{"formula": "bare MgO(100) surface", "case": "surface O atom (bonded to Mg, and to C of the adsorbate; 2.0 Å above the adsorbate-free surface's top heavy atom) beside intact adsorbed Mo(CO)6, coverage 0.71 per nm²", "xc": "r²SCAN+rVV10", "remark": "a bond of the surface opens", "d(O–Mg) [Å]": 2.10, "O(surface)-C(adsorbate) bond distance [Å]": 1.24}